First-principles data

formula & symmetry & case & theory & Ir magnetic moment in the lowest-energy configuration [μB] & relaxation volume in the lowest-energy state [Å^3] & shortest Ir-B distance in the lowest-energy state [Å] \\
\hline
NbB$_2$ & P6/mmm & Ir interstitial migration & r²SCAN & 0 & 25.1 & 2.00 \\